HfY2O5 (Cmcm) by HSE06 -> calculated smallest direct gap 5.960 eV
SrCa5Mg4 (P4/mmm), (110) surface, 5.6 Å film by HSE06 -> density of states within about 0.2 eV of the Fermi level 0.787 states/eV per atom
(110)-oriented Sn4Co surface (I41/acd), 4.3 Å thick layer by r2SCAN -> surface energy 0.7 J/m²
FeNiAu2 (P4mm) by HISS -> density of states within about 0.4 eV of the Fermi level 0.289 states/eV per atom, spin polarisation near the Fermi level -24.38 %, largest spin moment on one atom 3.516 μB